DFT results

optB88-vdW//rev-vdW-DF2 run on reaction Ni(CH2CHCH2)(Cp)* → Ni(CH2CHCH)(Cp)* + H* on Ni/Si-terminated NiSi(111) precovered with 7.8 Ni per nm², surface cell area 1.16 nm² (remark: the same calculation in rev-vdW-DF2 missed its lab check on clean surfaces' barriers; the barrier may be far too high, as the path may not begin at the reactant's lowest pose; the clean surface was searched harder than the layer; it binds differently on the clean surface) finished: change in transition-state energy from the clean surface, with both energies relative to the gas = -2.00 eV